unsupported w-GaN(0001) film (P6_3mc, 10 cation layers), 2×2 cell, 1 N³⁻ added on the positive face and 1 N³⁻ removed from the negative face per 35 Å² cell by r2SCAN+rVV10 (remark: not checked against measurements) => average metal–nitrogen bond distance for N bonded to 3 cations at the positively poled surface 1.99 Å, average Bader charge on N atoms bonded to 3 cations at the positively polarized surface -1.38 e, average metal–nitrogen bond distance for N bonded to 4 cations at the positively poled surface 1.97 Å, average Bader charge on N atoms bonded to 4 cations at the positively polarized surface -1.58 e